| compound | symmetry | functional | surface energy σ [J m-2] |
|---|---|---|---|
| (20-1) monoclinic La4Ti5Si4O22 surface | #12 | r²SCAN | 1.38 |
| (102) tetragonal Fe6CoSi surface | #123 | r²SCAN | 2.57 |